Simulation summary

β-Si$_{3}$N$_{4}$, substitutional silver on the silicon site (Ag$_{\mathrm{Si}}$), net spin 3 μB at charge 0 and 2 μB at charge -1 by DD-r2SCAN (remark: such values missed their lab check) → vertical emission energy if radiative (electron capture at charge 0) 4.79 eV, vertical photoionization energy (electron release from charge -1) 6.15 eV, vertical emission energy if radiative (hole capture at charge -1) 0.80 eV, vertical photoionization energy (hole release from charge 0) 2.16 eV
monoclinic HfO$_{2}$ [P2$_{1}$/c, #14], substitutional iron on the hafnium site (Fe$_{\mathrm{Hf}}$), net spin 4 μB at charge 0 and 5 μB at charge -1 by HSE (remark: the spin is unsure; such energies were too low in their lab check) → vertical emission energy if radiative (electron capture at charge 0) 3.79 eV
Si-I, carbon-vacancy complex (V$_{\mathrm{Si}}$–C$_{\mathrm{Si}}$), net spin 1 μB at charge +1 and 0 μB at charge 0 by HSE (remark: the spin is unsure; may be a broken-symmetry spin state; such energies were too low in their lab check) → vertical emission energy if radiative (electron capture at charge +1) 0.71 eV, vertical photoionization energy (electron release from charge 0) 1.08 eV, vertical emission energy if radiative (hole capture at charge 0) 0.06 eV, vertical photoionization energy (hole release from charge +1) 0.43 eV
4H-SiC, substitutional platinum on the silicon site (Pt$_{\mathrm{Si}}$), on the hexagonal site of Si, net spin 2 μB at charge 0 and 3 μB at charge -1 by HISS (remark: the spin is unsure; such values missed their lab check) → vertical emission energy if radiative (electron capture at charge 0) 1.44 eV, vertical photoionization energy (electron release from charge -1) 2.09 eV, vertical emission energy if radiative (hole capture at charge -1) 1.60 eV, vertical photoionization energy (hole release from charge 0) 2.24 eV